First-principles data

compound  space group  system  functional  E_form [eV/atom]  experiment
Li₂CuAs  F4̄3m  -  r²SCAN+rVV10  -0.54  -
W₂B  Pnma  -  PBE  -0.18  W2B (tetragonal, I4/mcm): formation enthalpy = -66.9 kJ/mol (298 K)
CsPdF3  P63/mmc  -  HSE06  -2.02  -
Rb₂MnH₅  P4/mmm  -  r²SCAN  -0.20  -
Cs7PdP2  Cmcm  -  r²SCAN  -0.28  -
Mn₃C  I4̄  no spin  r²SCAN  0.33  Mn3C (Pnma): formation enthalpy = -15 kJ/mol (298 K)
Na2PdF4  I4/mmm  -  r²SCAN+rVV10  -2.08  -
RbBO₂  Cmc2₁  -  r²SCAN+rVV10  -2.43  RbBO2 (R-3c): formation enthalpy = -971 kJ/mol (298 K)